Computed values

Q: What does r²SCAN+rVV10 give for the band of the symmetric N-H stretch of weakly hydrogen-bonded NH2 bonded to Si (one mode per cell) at the reacting site after the step N-H* + SiMe3(NMe2) → N-SiMe3* + HNMe2 on amorphous Si3N4 with 4.3 NH2/nm² and 4.3 NH/nm² (cell area 1.2 nm²) (remark: not checked against measurements; one small patch, and a learned potential made the glass; the product may have lower forms)?
A: The infrared intensity (per cell, field normal to the surface) is 3.2 km/mol.

Q: What does HSE06 on r²SCAN geometries give for a Zn atom (bonded to 5 O at 1.96 to 2.15 Å) in amorphous ternary oxide containing indium and zinc in a mole ratio of 5 to 1 (no defects, quench #6) (remark: such values missed their lab check; a learned potential made the glass; the sign means little, as η is near 1)?
A: The quadrupole coupling C_Q of ⁶⁷Zn is 10.1 MHz.

Task: estimate the r²SCAN-D4/SMD//B3LYP-D4 result for the Y-O bond scission of Y(OH)2(H2O)-OSi(OH)3 by water in aqueous solution, as a cluster model of Y silicate (extra explicit H2O: 3, medium: pure water, reaction: hydrolysis) (remark: this method missed its lab check; includes the metal's uptake of water; the metal may hold too few waters; forms with a further bridge, which can be much lower, were left out).
Answer: Gibbs energy of the transition state relative to the separated reactants (Y-O breaks, 25 °C) -20.8 kJ/mol

Q: What does r²SCAN molecular dynamics give for one impact of a neutral 25 eV Ar atom on initially bare monoclinic HfO2(-111), after adding 10.7 HCl per nm² (perpendicular impact, aimed 1.65 Å laterally from a Cl atom 1.4 Å beneath the top and 0.67 Å from a H atom 4.0 Å beneath the top, 0 K slab, at the instant of greatest force on the projectile) (remark: one trajectory, not a mean)?
A: The force on the projectile is 13.5 eV/Å, the distance from the projectile to the nearest O atom is 1.85 Å and the depth of the projectile (below the host's highest atom, negative above it) is 3.17 Å.

Task: estimate the HSE06 ΔSCF on r²SCAN+rVV10 geometries result for an F atom (bonded to Ti of the surface) of reacted F2 (split into 2 × F (on Ti)) on chlorinated rutile TiO2(110), with 2.6 terminal Cl and 2.6 bridging Cl per nm² (surface concentration Γ = 0.87 nm⁻²) (remark: its lab check passed, but had no case like this; other products may be lower).
Answer: core-level F 1s binding energy (from the vacuum level of the adsorbate-free surface, calibrated to one measured line) 690.47 eV

Task: estimate the PBEsol ΔSCF on r²SCAN+rVV10 geometries result for a surface Zn atom (bonded to 4 O; 2.5 Å below the adsorbate-free surface's top heavy atom; one of 2 alike) beside the adsorbed product of the step O-InCl2* + H2O → O-InCl(OH)* + HCl (earlier: InCl3 monomer binds at O-H and loses Cl as HCl) on a-InGaZnO4 functionalized with OH at 6.9 groups/nm² (surface concentration Γ = 0.86 nm⁻²) (remark: its lab check passed, but had no case like this; one small patch, and a learned potential made the glass; the surface is metastable, as it has a lower form; its calibration, in a metal, may not carry over; the product may have lower forms).
Answer: core-level Zn 2p3/2 binding energy (from the vacuum level of the adsorbate-free surface, calibrated to one measured line) 1025.63 eV

Task: estimate the r²SCAN with HSE06 band edges result for Ce substituting for Al in rhombohedral AlLaO3 (space group R-3c, #167) (remark: a further charge may be stable; not checked against measurements).
Answer: highest stable charge 1 e and lowest stable charge 0.00 e

Q: What does harmonic transition-state theory on RPBE//rev-vdW-DF2 give for the reaction Si2H6* → 2 SiH3* on Ni/Si-terminated NiSi(111) precovered with 1.9 (Cp) per nm² (1.54 nm² cell) (remark: only an estimate, as no saddle converged)?
A: The log10 of the backward rate constant in s⁻¹ (300 °C, per site at unit coverages) is -7.3 and the log10 of the reaction probability per collision from the gas (300 °C, if the layer doesn't block it) is -12.5.

Q: What does harmonic transition-state theory on r²SCAN+rVV10//rev-vdW-DF2 give for the splitting of surface-bound SiHCl3 into adsorbed SiHCl2 and one chlorine adatom on the silicon-terminated (10-12) face of NbSi2 precovered with 6.5 bromine atoms per square nanometer (surface cell area 1.53 nm²) (remark: the same calculation in rev-vdW-DF2 missed its lab check on clean surfaces' barriers; the surface itself rearranges; the layer rearranges into a higher form than its reference, and a lower one may exist)?
A: The log10 of the forward rate constant in s⁻¹ (200 °C) is -20.3, the log10 of the forward rate constant in s⁻¹ (300 °C) is -14.7, the log10 of the forward rate constant in s⁻¹ (400 °C) is -10.8, the log10 of the backward rate constant in s⁻¹ (300 °C, per site at unit coverages) is -5.9 and the log10 of the reaction probability per collision from the gas (300 °C, if the layer doesn't block it) is -27.8.

Task: estimate the HSE06 hybrid DFT result for Ca substituting for Y complexed with N substituting for O in C-type O3Y2 (charge +1, spin 1/2, on the Y site with 6 O at a mean 2.28 Å, about C1 symmetry, nucleus: Y with 5 O at 2.21 to 2.33 Å and 1 N at 2.61 Å, 2.61 Å from the atom with the most spin) (remark: the isotropic part lacks core polarization).
Answer: isotropic ⁸⁹Y hyperfine coupling a -8.76 MHz and axial ⁸⁹Y hyperfine coupling b (A∥ = a + 2b) -2.13 MHz

Q: What does DFT (PBEsol) give for tetragonal (P42/nmc) ZrO2 with Ba on 6.25% of the cation sites and W on 6.25% of the cation sites (stress-free, one quasi-random Zr28Ba2W2O64 cell) (remark: the same calculation in r2SCAN+rVV10 missed its lab check; the tetragonal cell is distorted, and is tetragonal only on average)?
A: The energy relative to the polar Pca21 phase is -24.0 meV per formula unit.

Task: estimate the r²SCAN-D4//ωB97X-D3(BJ) result for gaseous MnCp(CO)(SMe2) (name: carbonyl(cyclopentadienyl)(dimethyl sulfide)manganese) (remark: not checked against measurements; a ground state's spin is unsure).
Answer: adiabatic electron affinity (the anion is in loosely held pieces) 0.25 eV and anion vertical detachment energy (the anion is in loosely held pieces) 1.38 eV